DFT results

Formula, Symmetry, Method, Mean atomic volume [Å³ per atom]
Co₃AgCu₃, #160, r²SCAN, 12
Cu₂Ag₂Al₃, #1, EAM (force field), 16